We ran r2SCAN on N-vacancy-assisted migration of N-site Sb in TiAlN2 (I4_1/amd) (an ordered alloy) (remark: not checked against measurements; activation energies built on it missed their lab check) and found that its migration barrier within the (001) plane is 3.73 eV, its upper bound on the migration barrier for three-dimensional diffusion is 3.90 eV and its peak energy of the highest impurity–vacancy exchange step, measured from the most strongly bound impurity–vacancy pair is 2.73 eV. We ran r2SCAN on diffusion of interstitial Pt in theta-Al2O3 (path: the lowest for long-range travel along one line, charge +2) (remark: not checked against measurements) and found that its migration barrier is 1.11 eV. We ran PBEsol on diffusion of the pair of substitutional Cl and a vacancy on Al sites along the (211) twin boundary in θ-CuAl2 (remark: not checked against measurements; a lower path may exist) and found that its energy barrier to migration along [01-1] is 1.13 eV, its in-plane migration barrier perpendicular to [01-1] is 1.13 eV, its lowest-direction migration energy relative to bulk is -0.03 eV and its migration barrier in the easiest direction minus the bulk's, plus the segregation energy is -0.58 eV. We ran r2SCAN on diffusion of interstitial Na in NbN (P-6m2) (remark: not checked against measurements) and found that its activation energy for migration in the [001] direction is 2.14 eV, its migration barrier in all three dimensions is 3.02 eV and its highest saddle-point energy along the Na diffusion path relative to bulk Na is 11.95 eV. When Ge migration by the vacancy mechanism in Ru2Al3 (I4/mmm) (on Al's site, paired with a vacancy of Al) is calculated with r2SCAN (remark: not checked against measurements; an upper bound; activation energies built on it missed their lab check), the migration barrier within the (001) plane is 1.05 eV, the upper bound on the migration barrier for three-dimensional diffusion is 3.52 eV and the peak energy of the highest impurity–vacancy exchange step, measured from the most strongly bound impurity–vacancy pair is 0.98 eV. We ran RPBE on diffusion of the interstitial B along the Σ11 (113)[1-10] symmetric tilt grain boundary in fluorite CoSi2 (remark: not checked against measurements; a path might leave an antisite behind) and found that its energy barrier to migration along [33-2] is 1.62 eV. When vacancy-assisted Ag migration in Ti3SiC2 (P6_3/mmc) (on Si's site, paired with a vacancy of Si) is calculated with optB86b-vdW on r²SCAN geometries (remark: not checked against measurements; activation energies built on it missed their lab check), the migration barrier within the (001) plane is 0.68 eV and the peak energy of the highest impurity–vacancy exchange step, measured from the most strongly bound impurity–vacancy pair is 0.43 eV. When Ca migration by the vacancy mechanism in Ni2Al3 (P-3m1) (on Al's site, paired with a vacancy of Al) is calculated with optB86b-vdW on r²SCAN geometries (remark: not checked against measurements; activation energies built on it missed their lab check), the migration barrier within the (001) plane is 2.56 eV, the upper bound on the migration barrier for three-dimensional diffusion is 2.88 eV and the peak energy of the highest impurity–vacancy exchange step, measured from the most strongly bound impurity–vacancy pair is 2.56 eV. We ran HSE06 on Ti migration by the interstitial mechanism in wurtzite BeO (P63mc) (path: the lowest for long-range travel within one plane, charge +2) (remark: not checked against measurements) and found that its migration barrier is 1.13 eV and its ΔV_m (> 0 if the migration barrier rises under compression) is -0.5 Å^3. When Pd migration by the vacancy mechanism in ZrC (Fm-3m) (on Zr's site, paired with a vacancy of Zr) is calculated with RPBE on r²SCAN geometries (remark: not checked against measurements; a lower path may be missing; activation energies built on it missed their lab check), the migration barrier in all three dimensions is 4.47 eV and the peak energy of the highest impurity–vacancy exchange step, measured from the most strongly bound impurity–vacancy pair is 4.32 eV. When diffusion of the pair of substitutional S and a vacancy on Si sites along the Σ3 (111)[1-10] symmetric tilt grain boundary in fluorite NiSi2 is calculated with RPBE (remark: not checked against measurements), the energy barrier to migration along [1-10] is 1.42 eV, the energy barrier to migration along [11-2] is 1.42 eV, the lowest-direction migration energy relative to bulk is 0.06 eV and the migration barrier in the easiest direction minus the bulk's, plus the segregation energy is -0.24 eV. When diffusion of interstitial Os in MoSi2 (I4/mmm) is calculated with RPBE on r²SCAN geometries (remark: not checked against measurements), the migration barrier within the (001) plane is 2.12 eV and the migration barrier in all three dimensions is 2.53 eV. We ran r2SCAN on S migration by the interstitial mechanism in 3C-SiC (F-43m) (path: the lowest for long-range travel, charge 0) (remark: depends on the cell's size; not checked against measurements) and found that its migration barrier is 1.30 eV, its ΔV_m (> 0 if the migration barrier rises under compression) is 0.7 Å^3, its lowest slope of migration energy vs. tensile biaxial strain in the (001) plane among hop orientations is -74 meV/%, its rate of change of the diffusion barrier with equibiaxial tensile strain in the (001) plane, highest value over orientations is 105 meV/%, its smallest signed change in migration barrier per unit tensile strain over all orientations, uniaxial stress along [110] is -63 meV/% and its (∂E_m/∂ε)_max over orientations, uniaxial stress along [110], tension positive is 175 meV/%. When diffusion of interstitial Ge in Mo2N (I4_1/amd) is calculated with r2SCAN (remark: not checked against measurements; the host's order may not be its lowest; the perfect host can distort, which makes this less sure; the ideal crystal is unstable in this method; a lower, disordered structure isn't counted), the migration barrier within the (001) plane is 1.92 eV, the migration barrier in all three dimensions is 2.71 eV and the highest saddle-point energy along the Ge diffusion path relative to bulk Ge is 5.94 eV. We ran r2SCAN on diffusion of interstitial Ti in NbSi2 (P6_222) (remark: not checked against measurements) and found that its activation energy for migration in the [001] direction is 0.56 eV, its migration barrier in all three dimensions is 0.81 eV and its highest saddle-point energy along the Ti diffusion path relative to bulk Ti is 4.31 eV. We ran RPBE on the Si adatom on Pd-terminated Fe2P-type Pd2Si(11-20) (ideal cut, lowest-energy termination) (remark: the same calculation in r2SCAN missed its lab check on pure metals' adatoms; a lower path may exist; no saddle was resolved above the path's highest minimum; the saddle point is unconfirmed; this ideal face wouldn't be stable in equilibrium; the crystal distorts easily, so it may depend on the cell) and found that its migration energy barrier in the [001] direction is 0.83 eV, its Arrhenius activation energy for diffusion (formation + migration) in direction [001], stoichiometric material at 300 °C is 1.06 eV, its diffusion barrier along [001] measured from the lowest-energy metastable state on the pathway is 0.29 eV, its migration barrier across [001] is 0.96 eV and its diffusion activation energy Q = E_f + E_m across [001], stoichiometric crystal at 300 °C is 1.18 eV. We ran optB86b-vdW on r²SCAN geometries on vacancy-assisted Bi migration in Ti2AlC (P6_3/mmc) (on Al's site, paired with a vacancy of Al) (remark: not checked against measurements; activation energies built on it missed their lab check) and found that its migration barrier within the (001) plane is 0.82 eV and its peak energy of the highest impurity–vacancy exchange step, measured from the most strongly bound impurity–vacancy pair is 0.75 eV. We ran optB86b-vdW on r²SCAN geometries on diffusion of interstitial Au in Ta2AlC (P6_3/mmc) (remark: not checked against measurements) and found that its migration barrier within the (001) plane is 0.35 eV, its upper bound on the migration barrier for three-dimensional diffusion is 11.31 eV and its highest saddle-point energy along the Au diffusion path relative to bulk Au is 1.62 eV. We ran optB86b-vdW on r²SCAN geometries on vacancy-assisted Y migration in IrAl (Pm-3m) (on Ir's site, paired with a vacancy of Ir) (remark: not checked against measurements; an upper bound; activation energies built on it missed their lab check) and found that its migration barrier in all three dimensions is 3.85 eV and its peak energy of the highest impurity–vacancy exchange step, measured from the most strongly bound impurity–vacancy pair is 1.44 eV. When diffusion of interstitial Si in C-type Y2O3 (path: the lowest for long-range travel, charge 0) is calculated with r2SCAN (remark: not checked against measurements), the migration barrier is 1.44 eV. When Re migration by the vacancy mechanism in NbAl3 (I4/mmm) (starting from Re on Al's site and a vacancy of Al, whose lowest pair has Re moved to Nb's site) is calculated with PBEsol on r²SCAN geometries (remark: not checked against measurements; an upper bound; activation energies built on it missed their lab check), the migration barrier within the (001) plane is 1.46 eV, the upper bound on the migration barrier for three-dimensional diffusion is 1.89 eV and the peak energy of the highest impurity–vacancy exchange step, measured from the most strongly bound impurity–vacancy pair is 1.37 eV. When Bi migration by the vacancy mechanism in Au (Fm-3m) (on Au's site, paired with a vacancy of Au) is calculated with RPBE on r²SCAN geometries (remark: not checked against measurements), the migration barrier in all three dimensions is 0.43 eV, the peak energy of the highest impurity–vacancy exchange step, measured from the most strongly bound impurity–vacancy pair is 0.39 eV and the solute–vacancy binding energy (positive = attractive) is 0.18 eV. We ran optB86b-vdW on r²SCAN geometries on vacancy-assisted Ru migration in TiSi2 (Cmcm) (on Ti's site, paired with a vacancy of Ti, axes a < c < b) (remark: not checked against measurements; an upper bound; activation energies built on it missed their lab check) and found that its activation energy for migration in the [100] direction is 4.18 eV, its upper estimate of the hopping barrier for two-dimensional migration within the (010) plane is 4.68 eV and its peak energy of the highest impurity–vacancy exchange step, measured from the most strongly bound impurity–vacancy pair is 3.53 eV. When diffusion of interstitial Ti in alpha-quartz GeO2 (P3_121) (path: the lowest for long-range travel, charge +2) is calculated with PBEsol (remark: not checked against measurements), the migration barrier is 2.12 eV, the ΔV_m (> 0 if the migration barrier rises under compression) is -16.9 Å^3, the rate of change of the diffusion barrier with equibiaxial tensile strain in the (001) plane is 77 meV/%, the smallest signed change in migration barrier per unit tensile strain over all orientations, uniaxial stress along [100] is 13 meV/% and the (∂E_m/∂ε)_max over orientations, uniaxial stress along [100], tension positive is 34 meV/%. When vacancy-assisted Cd migration in Zr (P6_3/mmc) (on Zr's site, paired with a vacancy of Zr) is calculated with PBEsol on r²SCAN geometries (remark: not checked against measurements), the migration barrier within the (001) plane is 0.78 eV, the upper bound on the migration barrier for three-dimensional diffusion is 0.85 eV, the peak energy of the highest impurity–vacancy exchange step, measured from the most strongly bound impurity–vacancy pair is 0.78 eV and the solute–vacancy binding energy (positive = attractive) is 0.06 eV. We ran optB86b-vdW on r²SCAN geometries on vacancy-assisted Pd migration in ZrB2 (P6/mmm) (on Zr's site, paired with a vacancy of Zr) (remark: not checked against measurements; activation energies built on it missed their lab check) and found that its migration barrier within the (001) plane is 4.42 eV, its upper bound on the migration barrier for three-dimensional diffusion is 7.90 eV and its peak energy of the highest impurity–vacancy exchange step, measured from the most strongly bound impurity–vacancy pair is 1.20 eV. We ran r2SCAN on diffusion of the pair of substitutional Ru and a vacancy on Ni sites in bulk MnP-type NiSi (remark: not checked against measurements) and found that its migration energy is 3.01 eV. When vacancy-assisted Be migration in MoP (P-6m2) (on P's site, paired with a vacancy of P) is calculated with RPBE on r²SCAN geometries (remark: not checked against measurements; activation energies built on it missed their lab check), the migration barrier within the (001) plane is 1.93 eV, the upper bound on the migration barrier for three-dimensional diffusion is 4.39 eV and the peak energy of the highest impurity–vacancy exchange step, measured from the most strongly bound impurity–vacancy pair is 0.92 eV. When K migration by the vacancy mechanism in RuAl (Pm-3m) (on Ru's site, paired with a vacancy of Ru) is calculated with r2SCAN (remark: not checked against measurements; an upper bound; activation energies built on it missed their lab check), the migration barrier in all three dimensions is 2.48 eV and the peak energy of the highest impurity–vacancy exchange step, measured from the most strongly bound impurity–vacancy pair is 0.50 eV. When diffusion of the pair of substitutional Ge and a vacancy on Si sites along the Σ5 (001) twist grain boundary in diamond-cubic Si (charge 0) is calculated with r2SCAN (remark: not checked against measurements), the energy barrier to migration along [310] is 2.15 eV, the lowest-direction migration energy relative to bulk is 1.64 eV and the migration barrier in the easiest direction minus the bulk's, plus the segregation energy is -0.77 eV. When vacancy-assisted Ga migration in TiN (Fm-3m) (on N's site, paired with a vacancy of N) is calculated with RPBE on r²SCAN geometries (remark: not checked against measurements; activation energies built on it missed their lab check), the migration barrier in all three dimensions is 2.61 eV and the peak energy of the highest impurity–vacancy exchange step, measured from the most strongly bound impurity–vacancy pair is 2.17 eV. We ran optB86b-vdW on r²SCAN geometries on vacancy-assisted Na migration in Ni2Si (Pnma) (on Ni's site, paired with a vacancy of Ni, axes b < a < c) (remark: not checked against measurements; activation energies built on it missed their lab check) and found that its activation energy for migration in the [100] direction is 1.43 eV, its upper estimate of the hopping barrier for two-dimensional migration within the (001) plane is 1.64 eV, its upper bound on the migration barrier for three-dimensional diffusion is 1.81 eV and its peak energy of the highest impurity–vacancy exchange step, measured from the most strongly bound impurity–vacancy pair is 1.16 eV.